Calculated properties

Calculations on AlOCl (space group Pmmn) (-2% uniaxial strain along [100]) with PBE+D3(BJ) yield a longest distance from O to its first shell of neighbours of 1.972 Å and a mean transverse strain of 0.475 %.
Calculations on NaNO2 (space group Imm2, no. 44) (biaxially strained by -3.6% in the (100) plane) with PBEsol yield a longest distance from O to its first shell of neighbours of 1.266 Å and a strain normal to the (100) plane of 4.147 %.
With PBE, we obtain for LuTaO4 (space group P2/c, no. 13) (uniaxial [100] strain of -1.5%) (remark: doubtful: this method may have relaxed the cell to another structure than the given one) a longest distance from O to its first shell of neighbours of 2.179 Å.
With PBE, we obtain for MgZn7O8 (space group Pm, no. 6) (biaxially strained by -0.8% in the (010) plane) a longest distance from O to its first shell of neighbours of 2.012 Å and a strain normal to the (010) plane of 0.853 %.
Calculations on Li2MnO2F (space group Cc, no. 9) (biaxially strained by -2% in the (001) plane) with PBEsol yield a longest distance from O to its first shell of neighbours of 2.215 Å and a strain normal to the (001) plane of 0.969 %.
With PBE, we obtain for TiSi2O6 (space group C2, no. 5) (biaxially strained by -2% in the (001) plane) a longest distance from O to its first shell of neighbours of 1.812 Å and a strain normal to the (001) plane of 0.377 %.
With r2SCAN, we obtain for SiO2 (space group C2221, no. 20) (biaxially strained by -2% in the (001) plane) a longest distance from O to its first shell of neighbours of 1.615 Å.
With PBEsol, we obtain for monoclinic GaAlO3 (uniaxial [100] strain of -1.6%) a longest distance from O to its first shell of neighbours of 2.071 Å and a mean transverse strain of 0.480 %.
Calculations on Ta2O4S (space group C2/m, no. 12) (at a pressure of 1.5 GPa) with PBEsol yield a longest distance from O to its first shell of neighbours of 1.928 Å and a change in volume of -1.296 %.
With PBE, we obtain for InGa2AlO6 (space group Cm, no. 8) (at a pressure of 6 GPa) a longest distance from O to its first shell of neighbours of 2.309 Å and a change in volume of -7.728 %.
With PBEsol, we obtain for Pb2ZrTiO6 (space group Pmm2, no. 25) (biaxially strained by -2.25% in the (001) plane) a longest distance from O to its first shell of neighbours of 2.079 Å and a strain normal to the (001) plane of 4.916 %.
With PBEsol, we obtain for HfSnO4 (space group Cmmm, no. 65) (uniaxial [100] strain of +2.4%) (remark: doubtful) a longest distance from O to its first shell of neighbours of 2.124 Å.
Calculations on HfVTi2O8 (space group Cmmm, no. 65) (uniaxial [100] strain of -1.6%) with PBEsol yield a longest distance from O to its first shell of neighbours of 2.057 Å and a mean transverse strain of 0.256 %.
Calculations on HfZrTi2O8 (space group Pm, no. 6) (biaxially strained by +2% in the (001) plane) with PBE yield a longest distance from O to its first shell of neighbours of 2.180 Å and a strain normal to the (001) plane of -2.319 %.
Calculations on LaYHf2O7 (space group Imma, no. 74) (biaxially strained by -0.5% in the (100) plane) with PBEsol yield a longest distance from O to its first shell of neighbours of 2.353 Å and a strain normal to the (100) plane of 0.381 %.
Calculations on CuSnO2 (space group Imma) (+2% biaxial strain in the (100) plane) with PBEsol yield a longest distance from O to its first shell of neighbours of 1.938 Å and a strain normal to the (100) plane of -0.654 %.